First-principles data

## Pt5Al(110) surface (P4/mmm), 3.9 Å slab
mBEEF results
DOS near EF (about ±0.2 eV): 1.097 states/eV per atom